ωB97M-V//ωB97X-D3(BJ) run on gaseous GeCl2(NEtMe), name: dichloro(ethylmethylamido)germanium (remark: not checked against measurements; spin-contaminated) finished: ionisation energy (vertical) = 8.20 eV
r2SCAN molecular dynamics run on hydrogen-terminated silicon (100) in the 2×1 reconstruction (one H at each end of every dimer), recoil ejection of H from the surface, momentum imparted along the outward normal to the topmost atom, H, held to the surface by 1 H-Si bond, 1.18 nm² surface cell at 0 K (remark: this method missed its lab check on differences between elements' cohesive energies; from the kinematics of one elastic head-on hit from behind, so not a sputtering threshold) finished: lowest helium ion kinetic energy that can impart the threshold recoil = 5.62 eV, lowest neon ion kinetic energy that can impart the threshold recoil = 19.9 eV, lowest argon ion kinetic energy that can impart the threshold recoil = 37.7 eV, lowest krypton ion kinetic energy that can impart the threshold recoil = 77.0 eV, lowest xenon ion kinetic energy that can impart the threshold recoil = 120 eV, minimum electron kinetic energy needed to reach the recoil threshold = 1.66 keV
ωB97M-V//ωB97X-D3(BJ) run on reactant complex of the gas-phase reaction MoO2Br2 + SiH3NHSiH3 → MoO2(N(SiH3)2)Br + HBr, singlet; second reactant: a molecular model of an imide bridge; surface modeled: silicon nitride (remark: not checked against measurements) finished: ΔH(298 K) relative to separated reactants = -35.8 kJ/mol
r2SCAN + SOC + Boltzmann transport with a constant mean free path run on Ni3Bi2Se2 (C2/m, #12), r2SCAN-optimized geometry, lattice parameters a > b > c (remark: not checked against measurements) finished: transverse orbital magnetoresistance Δρ/ρ at Bλ = 100 T nm (averaged over three axes) = 1.3 %, transverse orbital magnetoresistance Δρ/ρ at Bλ = 1000 T nm (averaged over three axes) = 47 %, longitudinal orbital MR (three-axis average, field × mean free path = 100 T nm) = 0.64 %, longitudinal orbital MR (three-axis average, field × mean free path = 1000 T nm) = 18 %
DFT-PBEsol run on HfO2 in the polar orthorhombic (Pca2₁) phase with anion-site N (3.12%) and compensating vacancies on 1.56% of the O sites, mechanically free, Hf32O61N2 cell, homogeneous polarization reversal along the pathway through the tetragonal polymorph (remark: the same calculation in r2SCAN+rVV10 missed its lab check; real films switch at far lower fields) finished: ideal coercive field from the steepest point of the switching energy profile, forward = 17.3 MV/cm, intrinsic coercive field from the maximum slope of the switching path, backward = 13.4 MV/cm
rev-vdW-DF2 run on dissociation of adsorbed NH2N into adsorbed NH2 and N on Rh(211) finished: N–N separation in the transition state of the bond undergoing scission = 1.80 angstrom, rigid-slab imaginary frequency at the first-order saddle point, given as a positive number = 382 1/cm, Bader charge on the adsorbate in the transition state (net) = -0.57 e, ZPVE correction to the forward barrier height = -0.04 eV
transition-state theory on r2SCAN+rVV10 run on amorphous SiO2 surface with an OH density of 4.1 nm⁻², (cyclopentadienyl)tris(dimethylamido)hafnium adsorbed on a full inhibitor layer of benzotriazole (bound by benzotriazole + OH* → C6H4N3* + H2O; 2.1 per nm²), less one molecule per cell,, surface cell area 1.45 nm² (remark: not checked against measurements; one patch of a glass that a learned potential made; the reference layer relaxed to a lower form; the slab has a lower form; with estimated vibrations) finished: Arrhenius desorption activation energy of the intact molecule at 250 °C = 0.85 eV, lg(A/s⁻¹) for desorption of the undissociated molecule, T = 250 °C = 19.1, log10 of the rate coefficient for molecular desorption in s⁻¹ at 150 °C = 9.0, log10 of the rate coefficient for molecular desorption in s⁻¹ at 250 °C = 10.9, log10 of the rate coefficient for molecular desorption in s⁻¹ at 350 °C = 12.2
r2SCAN + Landauer transport run on the Σ49 (853)[-111] symmetric tilt grain boundary in fcc Ir (remark: this method missed its lab check; may not be converged) finished: resistance-area product = 0.690 fΩ m², average electron reflection coefficient = 58.0 %, Landauer conductance divided by cross-sectional area = 0.8401 ×10¹⁵ S/m²
PBEsol on r2SCAN geometries run on InN (P6_3mc, #186), N-site P at an IDB* on the (10-10) plane, defect charge of 0 (remark: not checked against measurements) finished: E_seg at the site nearest the fault plane, negative for binding = 0.101 eV, segregation energy at the lowest-energy site near the fault (negative = bound) = -0.006 eV
ωB97M-V//ωB97X-D3(BJ) run on exchange reaction TiBr4(g) + BCl3(g) → TiBr3Cl(g) + BBrCl2(g) (remark: not checked against measurements) finished: ΔH_r(T = 298 K) = 11.2 kJ/mol, reaction Gibbs energy Δ_rG at 100 °C and 1 bar = 2.0 kJ/mol, reaction Gibbs energy Δ_rG at 200 °C and 1 bar = -0.7 kJ/mol, reaction Gibbs energy Δ_rG at 300 °C and 1 bar = -3.5 kJ/mol, reaction Gibbs energy Δ_rG at 400 °C and 1 bar = -6.4 kJ/mol
HSE06 on r2SCAN geometries run on amorphous indium gallium oxide with an atomic In:Ga ratio of 2:1, O atom (bonded to 2 In and 1 Ga; 3.22 Å from the defect) at interstitial H (charge -1; as H on metal; nearest metals In at 1.9 Å, In at 2.0 Å, In at 2.4 Å, Ga at 2.7 Å and Ga at 3.2 Å) (remark: such values missed their lab check; a learned potential made the glass; usually not the lowest form at this charge) finished: oxygen-17 quadrupolar coupling C_Q = 3.47 MHz
transition-state theory on HSE06-D3(BJ)//r2SCAN+rVV10 run on amorphous Si3N4 with 4.3 NH2 and 4.3 NH per nm², (2,4-dimethylpentadienyl)(ethylcyclopentadienyl)ruthenium adsorbed on a full inhibitor layer of butanal (bound by butanal → C4H8O*; 0.9 per nm²), 1.16 nm² cell, gas at 10 Pa (remark: not checked against measurements; crowded by its periodic images; one patch of a glass that a learned potential made; the slab has a lower form; with estimated vibrations) finished: log10(equilibrium coverage) of the molecularly adsorbed species at 250 °C, as a fraction of sites and with reactions neglected = -4.6
RPBE//r2SCAN+rVV10 run on restructured a-Al2O3 with F after adsorption of 5.4 HF molecules per nm², 1.11 nm² supercell (remark: a rebuilt layer, which a real surface needn't reach; one patch of a glass that a learned potential made) finished: shift of the vacuum level from the unmodified surface, relative to the potential deep in the slab = -0.78 eV
DFT-HSE06 run on NbPtSi (Pnma, #62), structure optimized with r2SCAN, axes chosen so that c > a > b finished: ρ₀λ product along a (constant mean free path approximation) = 27.6 ×10⁻¹⁶ Ω m², b-axis ρ₀λ figure of merit in the constant-mean-free-path approximation = 18.2 ×10⁻¹⁶ Ω m², product of bulk resistivity and electron mean free path for current along c, with constant mean free path = 19.2 ×10⁻¹⁶ Ω m², resistivity scaling figure of merit ρλ (constant-λ approximation, from orientation-averaged σ) = 20.9 ×10⁻¹⁶ Ω m²
RPBE//rev-vdW-DF2 run on the reaction Sc(acac)2* → Sc(acac)* + acac* on Al/Sc-terminated Al3Sc(111), acac: acetylacetonate (remark: this method puts whole depositions too far uphill) finished: ΔE_r (each adsorbed species calculated separately) = -0.34 eV
PBE0-D3(BJ) run on the gas-phase reaction Si(OMe)3(StBu) → Si(OMe)3(SH) + Me2C=CH2 finished: imaginary frequency of the transition state (absolute value) = 800 1/cm, length of the C-H bond being cleaved at the first-order saddle point = 1.183 angstrom, length of the S-C bond being cleaved at the first-order saddle point = 2.983 angstrom, transition-state S-H bond length (bond being formed) = 2.055 angstrom
DFT-HSE06 run on Mo2BC (Cmcm, #63), structure optimized with r2SCAN, axes chosen so that b > a > c (remark: the lattice has imaginary phonons at 295 K in one or more functionals) finished: areal ballistic conductance for transport normal to the (001) plane = 0.754 ×10¹⁵ S/m², areal ballistic conductance for transport normal to the (100) plane = 0.786 ×10¹⁵ S/m², areal ballistic conductance for transport normal to the (010) plane = 0.387 ×10¹⁵ S/m², areal ballistic conductance for transport normal to the (110) plane = 0.777 ×10¹⁵ S/m², areal ballistic conductance for transport normal to the (101) plane = 0.749 ×10¹⁵ S/m², areal ballistic conductance for transport normal to the (011) plane = 0.746 ×10¹⁵ S/m²
DFT-r2SCAN run on a-InGaZnO4, O atom (neighbours Ga at 1.86 Å (which has 4 O), Ga at 1.96 Å (5 O), Zn at 2.09 Å (4 O), In at 2.61 Å (5 O); 3.42 Å from the defect) at an O vacancy holding two H (charge +1; as H2; the missing O was bonded to 2 In and 1 Ga; nearest metals In at 2.1 Å, Ga at 2.3 Å, In at 3.0 Å, Ga at 3.7 Å and Ga at 3.8 Å) (remark: not checked against measurements; a learned potential made the glass; it may ionize in a larger cell; this form is never the stable one in HSE06) finished: isotropic ¹⁷O hyperfine constant a_iso = -69.3 MHz, ¹⁷O hyperfine coupling A_xx (smallest-magnitude principal value) = -63.8 MHz, ¹⁷O hyperfine tensor eigenvalue of second-largest magnitude = -63.9 MHz, ¹⁷O hyperfine coupling A_zz (largest-magnitude principal value) = -80.0 MHz
RPBE//rev-vdW-DF2 run on CCC adsorbed on Mo(321) (remark: the same calculation in rev-vdW-DF2 missed its lab check) finished: formation energy relative to CH4(g) and H2(g) = 4.15 eV
DFT-r2SCAN run on amorphous In-Ga-Zn oxide (In:Ga:Zn = 2:1:2), Ga atom (bonded to 4 O; 3.91 Å from the defect) at an O vacancy holding one H (charge +1; as H on metal; the missing O was bonded to 2 In and 2 Zn; nearest metals In at 2.1 Å, In at 2.3 Å, Zn at 2.5 Å, Zn at 3.1 Å and In at 3.7 Å) (remark: not checked against measurements; a learned potential made the glass; without the cell's charged background, about 0.2 eV higher per unit of positive charge; with the core hole its sign may differ) finished: Ga 1s BE shift (initial state only) vs. mean Ga BE of the defect-free film = -0.16 eV, change in the atom's initial-state Ga 1s binding energy on introducing the defect = 0.07 eV
DFT-r2SCAN run on extra Ba atom in organosilicate glass (SiCOH) with one methyl group to each Si, charge state +2, ground-state site in each structural model, averaged over models (remark: the glass is a bond-switching model) finished: Bader charge of Ba = 1.70 e, net spin moment = 0 μ_B
CCSD(T)//ωB97X-D3(BJ) run on the gas-phase dissociative ionization e⁻ + HfH2F → HfHF⁺ + H + 2 e⁻ (remark: not checked against measurements; a structure keeps a stray imaginary mode) finished: reaction threshold energy from thermochemistry at 0 K = 10.37 eV
DFT-HSE06 run on near-interface O vacancy with Cl incorporated in an amorphous Al2O3/bixbyite In2O3(001) stack, in the bixbyite In2O3 region, d = 4.7 Å from interface 1 (remark: one site in one model; not checked against measurements) finished: E_b(Cl) at constant q = +1 (vs. free Cl atom, E_b > 0 means bound) = 2.63 eV, binding energy relative to an isolated Cl atom (positive when bound) with the Fermi level at the valence band maximum of bixbyite In2O3 = 0.03 eV, binding energy relative to an isolated Cl atom with the Fermi level at midgap of bixbyite In2O3 (positive = bound) = 1.33 eV, energy cost of removing the bound Cl as a free atom with E_F at the conduction band edge of bixbyite-phase In2O3 = 2.63 eV
r2SCAN+rVV10 run on Ta2O5 (amorphous), reaction Ta-O + H2O → Ta-OH + H-O of one molecule with one Ta-O bond, scission of a representative 1.81 Å bond, with 5 O around the attacked tantalum and 2 Ta subtending 141° at the leaving oxygen (remark: a learned potential made the glass; the attacked bond doesn't fully break) finished: zero-point energy (ZPE) contribution to the transition state energy, referenced to the isolated molecule and the empty glass = 0.02 eV, ΔE_ZPE for the reaction (starting from the free gas and the empty glass) = 0.11 eV